Calculated properties

At the r²SCAN+rVV10 shifted to the HSE06 gap level, cesium potassium copper antimonide (CsKCuSb) in Cmcm, orthorhombic shows a computed excess of the optical onset over the energy gap of 0.90 eV, a direct absorption onset at α = 10 μm⁻¹ of 2.64 eV, a direct absorption coefficient at 589 nm of 1.0 per μm and an ideal solar cell efficiency η (thickness L = 0.5 μm, direct absorption) of 16.2 %. According to r²SCAN+rVV10 shifted to the HSE06 gap, potassium tin selenide (KSnSe3) in P-1, triclinic has a computed excess of the optical onset over the energy gap of 0.42 eV, a direct absorption onset at α = 10 μm⁻¹ of 2.57 eV, a direct absorption coefficient at 589 nm of 2.0 per μm and an ideal solar cell efficiency η (thickness L = 0.5 μm, direct absorption) of 16.5 %.